formula & system & theory & remark & result \\
\hline
hydroxylated α-Al2O3(0001), with 15.3 bridging OH per nm² & Al atom (bonded to 3 Cl, and to O of the surface) of intact adsorbed AlCl3, coverage 0.73 per nm² & r²SCAN ΔSCF on r²SCAN+rVV10 geometries & not checked against measurements & Al 2p3/2 binding energy shift relative to Al bonded to 3 Cl in gas-phase AlCl3 -3.01 eV; Al 2p3/2 XPS shift due to initial-state effects, relative to Al with 3 bonded Cl neighbors in AlCl3 vapor -2.03 eV; final-state relaxation contribution to the Al 2p3/2 chemical shift from aluminum bonded to 3 chlorine atoms in the free AlCl3 molecule -0.98 eV \\
clean NiAl(110) & Al atom (bonded to O and 2 C, and to Ni of the surface) of intact adsorbed AlMe2(OiPr), coverage 1.08 per nm² & PBEsol ΔSCF on r²SCAN+rVV10 geometries & not checked against measurements & core-level Al 2p3/2 binding-energy shift (relative to Al bonded to O and 2 C in gaseous AlMe2(OiPr), after adding the adsorbate-free surface's work function) -2.13 eV \\